Calculated properties

Compound & Symmetry & System & Method & Work function [eV] \\
\hline
monoclinic Hf$_{2}$TiC$_{2}$ & C2/m & (010) surface, 9.2 Å slab & r2SCAN+SOC & 3.67 \\
tetragonal Zr$_{2}$TaFe & P4mm & (110) surface, 8.8 Å slab & PBEsol & 3.97 \\
Y3Zn2Al3 & Cmcm & (010) surface, 10.5 Å film & PBEsol & 3.34 \\
WNi$_{2}$ & - & (110)-oriented film, ~11 Å thick ({111} of the parent cubic lattice), outermost Ni replaced by Pd & r2SCAN & 5.29 \\